crystal; symmetry; functional; remark; hole effective mass (harmonic mean over directions) [m_e]
Ag2CdSiSe3Te; Cm, no. 8; GGA-PBEsol; doubtful: the gap is so narrow that the bands may be inverted; 0.785